With Boltzmann equation in the hybrid HSE06, we obtain for hexagonal AuInO2 [No. 194] a share of the lattice thermal conductivity that is tunnelling between modes at 300 K by the Boltzmann equation in HSE06 of 0.52 %, a ratio of the best direction's lattice thermal conductivity to the worst's at 300 K by the Boltzmann equation in HSE06 of 2.06, a lattice thermal conductivity in its worst direction at 300 K by the Boltzmann equation in HSE06 of 20.27 W/(m K), a mean width of the phonons, as a share of their frequency, at 300 K by the Boltzmann equation in HSE06 of 1.10 % and a mean lattice thermal conductivity in HSE06 at 300 K of 27.5 W/(m K).